{"compound": "Ta5N3", "space_group": "P31m", "method": "r²SCAN", "total magnetic moment per atom [μ_B/atom]": 0.00}
{"compound": "AgAsSe3", "space_group": "#2", "method": "r²SCAN+rVV10", "total magnetic moment per atom [μ_B/atom]": 0.00}
{"compound": "SnGe5Si", "space_group": "R-3m", "method": "r²SCAN", "total magnetic moment per atom [μ_B/atom]": 0.00}
{"compound": "Al3C2N", "space_group": "#11", "method": "r²SCAN", "total magnetic moment per atom [μ_B/atom]": 0.00}
{"compound": "ScTaCo6", "space_group": "#225", "method": "r²SCAN", "total magnetic moment per atom [μ_B/atom]": 0.70}
{"compound": "Ba5GeN2", "space_group": "#11", "method": "r²SCAN", "remark": "the magnetic order is undecided", "total magnetic moment per atom [μ_B/atom]": 0.02}
{"compound": "VTeF", "space_group": "#36", "method": "r²SCAN+rVV10", "total magnetic moment per atom [μ_B/atom]": 0.25}
{"compound": "FeTiO3F", "space_group": "P21", "method": "r²SCAN+U", "total magnetic moment per atom [μ_B/atom]": 0.00}